DFT-r2SCAN predicts that triclinic HoS2 (P-1) (remark: 4f moments left out) has a magnetization M of 0.00 μ_B/atom.